Computed values

r2SCAN+rVV10 predicts that Zn3NiTe5 (Cmcm) has a D$_{calc}$ of 5.86 g cm⁻³, an E$_{compound}$ − E$_{competing}$ phases of 234 meV per atom, a cohesive energy (E$_{coh}$) of 2.70 eV per atom and a DOS at the Fermi level of 0.31 per eV per atom. r2SCAN+rVV10 gives TlBaF$_{5}$ (Pmn2$_{1}$, #31) a D$_{calc}$ of 7.11 g cm⁻³, an E$_{compound}$ − E$_{competing}$ phases of 28 meV per atom and a cohesive energy (E$_{coh}$) of 4.31 eV per atom.